- wurtzite AlN (space group P63mc), Zr on Al's site next to interstitial H, charge -1, spin 1/2, about Cs symmetry: PBEsol on HSE06 geometries N↑ − N↓ summed over all Al atoms 0.24 electrons, N↑ − N↓ summed over all H atoms 0.06 electrons, N↑ − N↓ summed over all N atoms 0.27 electrons, N↑ − N↓ summed over all Zr atoms 0.43 electrons
- θ-Al2O3 (space group C2/m), N on O's site next to a vacancy of Al, charge +3, spin 1/2, on the Al site with 4 O at a mean 1.77 Å and the O site with 3 Al at a mean 1.83 Å, about Cs symmetry: HSE06 N↑ − N↓ summed over all Al atoms 0.02 electrons, N↑ − N↓ summed over all N atoms 0.50 electrons, N↑ − N↓ summed over all O atoms 0.48 electrons